{"compound": "Pt3Se4S2", "system": "2D sheet", "method": "r²SCAN", "remark": "doubtful: it includes the strain energy of another functional's geometry", "alloy formation energy referenced to the corresponding PtSe2 and PtS2 sheets [meV per atom]": 3.841}
{"compound": "(100) CdBiS2Br surface", "space_group": "#12", "system": "13.3 Å thick film", "method": "r²SCAN", "average nearest-neighbour interatomic distance [Å]": 2.598, "geometric slab thickness excluding atomic radii [Å]": 11.33, "shortest nearest-neighbor distance [Å]": 2.494}
{"compound": "NbMoSe4", "space_group": "#59", "system": "2D sheet, 2-layer slab", "method": "LDA", "theoretical E_gap [eV]": 0.00}
{"compound": "BeCd4Zn3Te8", "space_group": "#6", "system": "neutral Zn vacancy (VZn) (site 1 of 3), 32-atom supercell, referenced to the pure elements", "method": "LDA", "remark": "doubtful", "energy of formation [eV]": 1.96}
{"compound": "(100) Cd2Hg2ZnS5 surface", "space_group": "#44", "system": "6.1 Å thick film", "method": "revPBE+D3", "theoretical E_gap [eV]": 1.47}
{"compound": "(10-10) Mg2CdO3 surface", "space_group": "#164", "system": "10.8 Å thick film", "method": "r²SCAN", "E_vac − E_F [eV]": 3.63}
{"compound": "Ca12N4AsP3", "space_group": "#6", "method": "rev-vdW-DF2", "remark": "doubtful: it includes the strain energy of another functional's geometry", "formation enthalpy [eV per atom]": -1.21}
{"compound": "In2TeSe", "space_group": "#160", "system": "2D sheet, 1 monolayer", "method": "PBEsol+D3(BJ)", "conduction-band effective mass [mₑ]": 0.17}
{"compound": "(11-20) Hg2Zn3S4Se surface", "space_group": "#160", "system": "7.9 Å thick film", "method": "PBE", "theoretical lowest direct bandgap [eV]": 1.938}
{"compound": "zinc-blende BP", "space_group": "F-43m", "system": "(110) surface, 11.3 Å film", "method": "HSE06", "theoretical E_gap [eV]": 1.05, "expt.": "bulk BP (F-43m): band gap 2.0 eV (298 K)"}
{"compound": "CoPtNi", "space_group": "#156", "system": "Cu-on-Pt substitution (CuPt), substituted fraction x = 1/9", "method": "PBE", "a-axis lattice constant [Å]": 2.641, "c-axis length [Å]": 6.303, "average distance from the dopant site to its 12 nearest neighbors [Å]": 2.642, "change in average atomic volume [%]": -1.240}
{"compound": "Ge4SeS3", "space_group": "#160", "method": "LDA", "remark": "doubtful: the gap is so narrow that the bands may be inverted", "conduction-band effective mass [mₑ]": 0.61}
{"compound": "(11-20) Li3LaCSe surface", "space_group": "#156", "system": "4.0 Å thick film", "method": "AM05", "ionization potential (IP) [eV]": 2.62}
{"compound": "RuIr2NiAl4", "space_group": "R-3m", "system": "(10-10) surface, 3.6 Å film", "method": "PBEsol", "E_vac − E_F [eV]": 4.66}
{"compound": "MoRu", "space_group": "P-6m2", "system": "W substituting for Mo, 1 in 18", "method": "r²SCAN", "a-axis lattice constant [Å]": 2.753, "c-axis length [Å]": 4.429, "average distance from the dopant site to its 12 nearest neighbors [Å]": 2.740, "change in average atomic volume [%]": 0.065}
{"compound": "TaVO5", "space_group": "Pmn21", "system": "(100) surface, 3.8 Å film", "method": "PET-OMAD-S (machine-learned potential)", "surface energy σ [J/m^2]": 0.52}
{"compound": "AlIn2Ga3P6", "space_group": "Cm", "method": "PBEsol", "ρ_calc [g/cc]": 4.139, "average nearest-neighbour interatomic distance [Å]": 2.380, "a-axis lattice constant [Å]": 13.10, "b [Å]": 3.945, "c-axis length [Å]": 11.19, "lattice parameter β (conventional cell) [°]": 115.3}
{"compound": "WMoSi4", "space_group": "C2/m", "system": "neutral Si-on-W antisite, 36-atom cell, from the pure elements", "method": "PBE", "remark": "doubtful: it includes the strain energy of another functional's geometry", "energy of formation [eV]": 4.90}
{"compound": "2H-WSSe", "space_group": "P63mc", "system": "sheet, 2 layers", "method": "PBE", "remark": "doubtful", "ionization potential (IP) [eV]": 5.69}
{"compound": "SnGeSb2", "space_group": "P-3m1", "method": "PET-OMAD-S (machine-learned potential)", "atomic volume [A^3/atom]": 26.0}
{"compound": "RbFe2Bi2", "space_group": "I4/mmm", "system": "(101) surface, 10.5 Å film", "method": "PBE", "magnetization M [μB per atom]": 0.99}
{"compound": "Si3C2Ge", "space_group": "#156", "system": "neutral Ge vacancy (VGe), supercell size: 24 atoms", "method": "PBEsol", "avg. 1NN radial relaxation around the defect (+ outward, − inward) [Å]": -0.100, "largest atomic shift in the host crystal [Å]": 2.195}
{"compound": "MgHfN2", "space_group": "I-42d", "system": "(110) surface, 5.1 Å film", "method": "HSE06@PBE", "electron affinity (EA) [eV]": 2.37}
{"compound": "(010) SiGe2N4 surface", "space_group": "#11", "system": "7.6 Å thick film", "method": "PBEsol", "average nearest-neighbour interatomic distance [Å]": 1.741, "geometric slab thickness excluding atomic radii [Å]": 6.666, "shortest nearest-neighbor distance [Å]": 1.623}
{"compound": "TaMoS2Se2", "space_group": "P3m1", "system": "As substituting for S (next to 3 Ta), 1 in 8", "method": "optB88-vdW", "remark": "doubtful: it includes the strain energy of another functional's geometry", "substitution energy E_sub [eV]": 2.36}
{"compound": "Ag4Mg2Ge2Te5S3", "space_group": "#1", "method": "PBEsol", "mean Te–neighbor distance (4 nearest neighbors) [Å]": 2.719}
{"compound": "PtNiCu2", "space_group": "C2/m", "system": "(010) surface, 5.3 Å film", "method": "PBEsol", "E_vac − E_F [eV]": 4.92}
{"compound": "Tl6TaNbSe8", "space_group": "#215", "method": "r2SCAN+rVV10", "remark": "doubtful: it includes the strain energy of another functional's geometry", "formation enthalpy [eV per atom]": -0.68}
{"compound": "(0001) lutetium sesquioxide surface", "space_group": "#164", "system": "16.9 Å thick film", "method": "PBE+D3", "electron affinity (EA) [eV]": 2.50, "expt.": "Lu2O3 (Ia-3): electron affinity 2 eV"}
{"compound": "RuRhCoAl3", "space_group": "#38", "method": "MACE-MPA-0 (machine-learned potential)", "remark": "without LO-TO splitting", "highest Γ-point phonon frequency [cm^-1]": 348}
{"compound": "In4Al2P3As3", "space_group": "#8", "method": "PET-OMat-S+D3(BJ) (machine-learned potential)", "atomic volume [A^3/atom]": 25.0}
{"compound": "carbon", "system": "B at a substitutional site (BC) in a sheet, substituted fraction x = 1/54", "method": "PBE", "E_vac − E_F [eV]": 5.03}